First-principles data

| Formula | System | Method | Remark | Centroid of the Zr d resonance in the conduction band with respect to the VBM [eV] | E_min − E_VBM for the Zr d level in the conduction band [eV] | Energy above the valence band edge of the top of the Zr d level in the conduction band [eV] | Zr d-level filling in the conduction band [%] | Fraction of the conduction-band Zr d level localized on Zr [%] |
|---|---|---|---|---|---|---|---|---|
| In2O3 (Ia-3) doped with zirconium to 4.8×10²⁰ cm⁻³ (1.56% of the indium sites) | periodic array of neutral dopants, site beside 6 O, at the undoped r2SCAN lattice, site symmetry 2, no spin-orbit coupling | LAK on r2SCAN geometries | not checked against measurements; another form is close in energy, and other methods may prefer it | 5.28 | 4.89 | 5.62 | 0.0 | 42 |